First-principles data

formula & symmetry & method & formation energy per atom [eV per atom] \\
\hline
LuScMn3FeC4 & C2 & r2SCAN meta-GGA & -0.25 \\